Calculated properties

Compound  Space group  System  Method  Remark  Result
tetragonal double perovskite Ba2HoTaO6  -  electrons in the conduction band  HSE06  -  900 K Seebeck coefficient when doped to 1e+18 carriers per cubic centimeter -742 uV/K; 900 K Seebeck coefficient when doped to 1e+19 carriers per cubic centimeter -543 uV/K; 900 K Seebeck coefficient when doped to 1e+20 carriers per cubic centimeter -347 uV/K; 900 K Seebeck coefficient when doped to 1e+21 carriers per cubic centimeter -160 uV/K
CsAgCl3  I4/mmm, No. 139  electrons in the conduction band  HSE06 + SOC  -  900 K Seebeck coefficient when doped to 1e+18 carriers per cubic centimeter -11 uV/K; 900 K Seebeck coefficient when doped to 1e+19 carriers per cubic centimeter -11 uV/K; 900 K Seebeck coefficient when doped to 1e+20 carriers per cubic centimeter -12 uV/K; 900 K Seebeck coefficient when doped to 1e+21 carriers per cubic centimeter -13 uV/K
C18H12N6O4Zn  C2, No. 5  hole-type charge carriers  r2SCAN + SOC  The holes are so heavy that they may hop rather than move in bands, which the calculation assumes  900 K Seebeck coefficient when doped to 1e+18 carriers per cubic centimeter 832 uV/K; 900 K Seebeck coefficient when doped to 1e+19 carriers per cubic centimeter 634 uV/K; 900 K Seebeck coefficient when doped to 1e+20 carriers per cubic centimeter 436 uV/K; 900 K Seebeck coefficient when doped to 1e+21 carriers per cubic centimeter 241 uV/K
Sr2Ta2O7  Fd-3m, No. 227  electrons in the conduction band  HSE06 + SOC  -  900 K Seebeck coefficient when doped to 1e+18 carriers per cubic centimeter -728 uV/K; 900 K Seebeck coefficient when doped to 1e+19 carriers per cubic centimeter -530 uV/K; 900 K Seebeck coefficient when doped to 1e+20 carriers per cubic centimeter -334 uV/K; 900 K Seebeck coefficient when doped to 1e+21 carriers per cubic centimeter -153 uV/K
Cs4PbCl6  R-3c, No. 167  electrons in the conduction band  HSE06 + SOC  The electrons are so heavy that they may hop rather than move in bands, which the calculation assumes  900 K Seebeck coefficient when doped to 1e+18 carriers per cubic centimeter -725 uV/K; 900 K Seebeck coefficient when doped to 1e+19 carriers per cubic centimeter -526 uV/K; 900 K Seebeck coefficient when doped to 1e+20 carriers per cubic centimeter -327 uV/K; 900 K Seebeck coefficient when doped to 1e+21 carriers per cubic centimeter -113 uV/K
CuGa2AsS2  I-4m2, No. 119  hole-type charge carriers  r2SCAN + SOC  The undoped crystal's own electrons and holes change the coefficient by 10 μV/K or more up to 10¹⁹ per cm³ at 600 K and up to 10¹⁹ at 900 K, and the second set's often at heavier doping and lower temperature too. Those values, of which some even have their sign reversed, hang on the gap, and on giving electrons and holes the same relaxation time. r2SCAN usually makes a gap too narrow. HSE06 gives these bands a gap of 1.14 eV  900 K Seebeck coefficient when doped to 1e+18 carriers per cubic centimeter -115 uV/K; 900 K Seebeck coefficient when doped to 1e+19 carriers per cubic centimeter 166 uV/K; 900 K Seebeck coefficient when doped to 1e+20 carriers per cubic centimeter 326 uV/K; 900 K Seebeck coefficient when doped to 1e+21 carriers per cubic centimeter 158 uV/K
Cs2PdC2  P-3m1  electrons  r2SCAN + SOC  -  900 K Seebeck coefficient when doped to 1e+18 carriers per cubic centimeter -723 uV/K; 900 K Seebeck coefficient when doped to 1e+19 carriers per cubic centimeter -525 uV/K; 900 K Seebeck coefficient when doped to 1e+20 carriers per cubic centimeter -330 uV/K; 900 K Seebeck coefficient when doped to 1e+21 carriers per cubic centimeter -148 uV/K
MgZn4O5  P3m1, No. 156  hole-type charge carriers  r2SCAN + SOC  -  900 K Seebeck coefficient when doped to 1e+18 carriers per cubic centimeter 754 uV/K; 900 K Seebeck coefficient when doped to 1e+19 carriers per cubic centimeter 557 uV/K; 900 K Seebeck coefficient when doped to 1e+20 carriers per cubic centimeter 362 uV/K; 900 K Seebeck coefficient when doped to 1e+21 carriers per cubic centimeter 188 uV/K
usovite (Ba2CaMgAl2F14)  -  hole-type charge carriers  HSE06 + SOC  The holes are so heavy that they may hop rather than move in bands, which the calculation assumes  900 K Seebeck coefficient when doped to 1e+18 carriers per cubic centimeter 838 uV/K; 900 K Seebeck coefficient when doped to 1e+19 carriers per cubic centimeter 640 uV/K; 900 K Seebeck coefficient when doped to 1e+20 carriers per cubic centimeter 441 uV/K; 900 K Seebeck coefficient when doped to 1e+21 carriers per cubic centimeter 241 uV/K
Cs2LiNbS4  P-1, No. 2  electrons in the conduction band  r2SCAN + SOC  -  900 K Seebeck coefficient when doped to 1e+18 carriers per cubic centimeter -762 uV/K; 900 K Seebeck coefficient when doped to 1e+19 carriers per cubic centimeter -564 uV/K; 900 K Seebeck coefficient when doped to 1e+20 carriers per cubic centimeter -366 uV/K; 900 K Seebeck coefficient when doped to 1e+21 carriers per cubic centimeter -173 uV/K
La3PtGa5O14  P321  electrons  r2SCAN + SOC  The electrons are so heavy that they may hop rather than move in bands, which the calculation assumes  900 K Seebeck coefficient when doped to 1e+18 carriers per cubic centimeter -802 uV/K; 900 K Seebeck coefficient when doped to 1e+19 carriers per cubic centimeter -603 uV/K; 900 K Seebeck coefficient when doped to 1e+20 carriers per cubic centimeter -404 uV/K; 900 K Seebeck coefficient when doped to 1e+21 carriers per cubic centimeter -204 uV/K
Na2SiO2(OH)2·4H2O  P-1  holes  r2SCAN + SOC  The holes are so heavy that they may hop rather than move in bands, which the calculation assumes  900 K Seebeck coefficient when doped to 1e+18 carriers per cubic centimeter 862 uV/K; 900 K Seebeck coefficient when doped to 1e+19 carriers per cubic centimeter 664 uV/K; 900 K Seebeck coefficient when doped to 1e+20 carriers per cubic centimeter 465 uV/K; 900 K Seebeck coefficient when doped to 1e+21 carriers per cubic centimeter 268 uV/K
SnP2Se3S3  R3  holes  HSE06 + SOC  -  900 K Seebeck coefficient when doped to 1e+18 carriers per cubic centimeter 729 uV/K; 900 K Seebeck coefficient when doped to 1e+19 carriers per cubic centimeter 532 uV/K; 900 K Seebeck coefficient when doped to 1e+20 carriers per cubic centimeter 334 uV/K; 900 K Seebeck coefficient when doped to 1e+21 carriers per cubic centimeter 138 uV/K
In3GaN4  Cm, No. 8  electrons in the conduction band  r2SCAN + SOC  The undoped crystal's own electrons and holes change the coefficient by 10 μV/K or more up to 10¹⁸ per cm³ at 600 K and up to 10¹⁸ at 900 K, and the second set's often at heavier doping and lower temperature too. Those values hang on the gap, and on giving electrons and holes the same relaxation time. r2SCAN usually makes a gap too narrow. HSE06 gives these bands a gap of 1.02 eV  900 K Seebeck coefficient when doped to 1e+18 carriers per cubic centimeter -163 uV/K; 900 K Seebeck coefficient when doped to 1e+19 carriers per cubic centimeter -132 uV/K
Hg3CdSe4  Pmn21, No. 31  electrons in the conduction band  HSE06 + SOC  -  900 K Seebeck coefficient when doped to 1e+18 carriers per cubic centimeter -133 uV/K; 900 K Seebeck coefficient when doped to 1e+19 carriers per cubic centimeter -106 uV/K
Rb2Sn2O3  R-3m  electrons  HSE06 + SOC  -  900 K Seebeck coefficient when doped to 1e+18 carriers per cubic centimeter -572 uV/K; 900 K Seebeck coefficient when doped to 1e+19 carriers per cubic centimeter -378 uV/K; 900 K Seebeck coefficient when doped to 1e+20 carriers per cubic centimeter -205 uV/K; 900 K Seebeck coefficient when doped to 1e+21 carriers per cubic centimeter -87 uV/K
Ga2S3  I41md, No. 109  electrons in the conduction band  r2SCAN + SOC  -  900 K Seebeck coefficient when doped to 1e+18 carriers per cubic centimeter -699 uV/K; 900 K Seebeck coefficient when doped to 1e+19 carriers per cubic centimeter -501 uV/K; 900 K Seebeck coefficient when doped to 1e+20 carriers per cubic centimeter -306 uV/K; 900 K Seebeck coefficient when doped to 1e+21 carriers per cubic centimeter -131 uV/K
SmVO4  I41/amd, No. 141  electrons in the conduction band  HSE06  -  900 K Seebeck coefficient when doped to 1e+18 carriers per cubic centimeter -647 uV/K; 900 K Seebeck coefficient when doped to 1e+19 carriers per cubic centimeter -449 uV/K; 900 K Seebeck coefficient when doped to 1e+20 carriers per cubic centimeter -255 uV/K; 900 K Seebeck coefficient when doped to 1e+21 carriers per cubic centimeter -94 uV/K
ScRhSi2  Pnma, No. 62  electrons in the conduction band  r2SCAN + SOC  The undoped crystal's own electrons and holes change the coefficient by 10 μV/K or more up to 10²¹ per cm³ at 300 K, up to 10²¹ at 600 K and up to 10²¹ at 900 K, and the second set's often at heavier doping and lower temperature too. Those values, of which some even have their sign reversed, hang on the overlap, and on giving electrons and holes the same relaxation time. HSE06 gives these bands no gap  900 K Seebeck coefficient when doped to 1e+18 carriers per cubic centimeter 9 uV/K; 900 K Seebeck coefficient when doped to 1e+19 carriers per cubic centimeter 10 uV/K; 900 K Seebeck coefficient when doped to 1e+20 carriers per cubic centimeter 10 uV/K; 900 K Seebeck coefficient when doped to 1e+21 carriers per cubic centimeter 9 uV/K
α-Sn2P2O7  -  hole-type charge carriers  r2SCAN + SOC  -  900 K Seebeck coefficient when doped to 1e+18 carriers per cubic centimeter 776 uV/K; 900 K Seebeck coefficient when doped to 1e+19 carriers per cubic centimeter 578 uV/K; 900 K Seebeck coefficient when doped to 1e+20 carriers per cubic centimeter 380 uV/K; 900 K Seebeck coefficient when doped to 1e+21 carriers per cubic centimeter 186 uV/K
BaAg2GeSeS3  P1, No. 1  hole-type charge carriers  r2SCAN + SOC  The undoped crystal's own electrons and holes change the coefficient by 10 μV/K or more up to 10¹⁸ per cm³ at 900 K, and the second set's often at heavier doping and lower temperature too. Those values hang on the gap, and on giving electrons and holes the same relaxation time. r2SCAN usually makes a gap too narrow. HSE06 gives these bands a gap of 1.46 eV  900 K Seebeck coefficient when doped to 1e+18 carriers per cubic centimeter 506 uV/K; 900 K Seebeck coefficient when doped to 1e+19 carriers per cubic centimeter 347 uV/K; 900 K Seebeck coefficient when doped to 1e+20 carriers per cubic centimeter 165 uV/K
GaAlN2  I-42d  electrons  r2SCAN + SOC  -  900 K Seebeck coefficient when doped to 1e+18 carriers per cubic centimeter -470 uV/K; 900 K Seebeck coefficient when doped to 1e+19 carriers per cubic centimeter -276 uV/K; 900 K Seebeck coefficient when doped to 1e+20 carriers per cubic centimeter -120 uV/K
AgGaSeS  I212121, No. 24  hole-type charge carriers  HSE06 + SOC  -  900 K Seebeck coefficient when doped to 1e+18 carriers per cubic centimeter 748 uV/K; 900 K Seebeck coefficient when doped to 1e+19 carriers per cubic centimeter 550 uV/K; 900 K Seebeck coefficient when doped to 1e+20 carriers per cubic centimeter 356 uV/K; 900 K Seebeck coefficient when doped to 1e+21 carriers per cubic centimeter 176 uV/K
Zn2Ti3O8  C2/m, No. 12  electrons in the conduction band  HSE06 + SOC  -  900 K Seebeck coefficient when doped to 1e+18 carriers per cubic centimeter -730 uV/K; 900 K Seebeck coefficient when doped to 1e+19 carriers per cubic centimeter -532 uV/K; 900 K Seebeck coefficient when doped to 1e+20 carriers per cubic centimeter -336 uV/K; 900 K Seebeck coefficient when doped to 1e+21 carriers per cubic centimeter -163 uV/K